diamond cubic Si (space group #227), complex formed by bismuth on a lattice site and sulfur on a lattice site (Bi_Si–S_Si), charge 0, spin 1/2, about Cs symmetry, nucleus: Si with 4 Si at 2.36 to 2.37 Å, 5.87 Å from the atom with the most spin, mean of 2 alike
functional: PBEsol on HSE06 geometries
remark: probably depends on the cell's size; the isotropic part lacks core polarization
²⁹Si isotropic hf coupling (Axx + Ayy + Azz)/3: -19.8 MHz
anisotropic ²⁹Si hyperfine constant b (A∥ = a + 2b): -0.35 MHz